Crystal; Space group; Case; Method; ε_⊥ (normal to the (0001) plane) [%]
ordered Ta0.5Nb0.5N; P-6; -1.5% biaxial strain in the (0001) plane; PBEsol; 0.814
Sn2SiGe3; P3m1; -0.75% biaxial strain in the (0001) plane; r²SCAN; 0.239
Ga3N2P; P3m1; +1.2% biaxial strain in the (0001) plane; r²SCAN; -0.528
BiVC2; P63mc; -2.4% biaxial strain in the (0001) plane; PBE+D3(BJ); 1.522